Q: What does DFT (r2SCAN) give for Zr3TiO (Pm-3m)?
A: The calculated energy gap is 0.00 eV.

Task: estimate the hybrid DFT (HSE06) result for EuY3Se4 (Pmmm).
Answer: calculated energy gap 0.00 eV

Task: estimate the DFT (r2SCAN) result for Ca2AgGa3Ge4 (P-4m2).
Answer: calculated energy gap 0.00 eV

Q: What does hybrid DFT (HSE06) give for NaMg2MnBr8 (P2/m)?
A: The calculated energy gap is 1.10 eV.

Q: What does r²SCAN+rVV10 give for PtSn5Se4 (I4/mmm)?
A: The calculated energy gap is 0.00 eV.

Task: estimate the hybrid DFT (HSE06) result for Ba2ZrVO6 (I4/mmm).
Answer: calculated energy gap 2.26 eV

Q: What does hybrid DFT (HSE06) give for Cs2Li2PbBr6 (C2/m)?
A: The calculated energy gap is 4.42 eV.

Q: What does DFT (r2SCAN) give for ScIr3Si7 (R-3c)?
A: The calculated energy gap is 0.00 eV.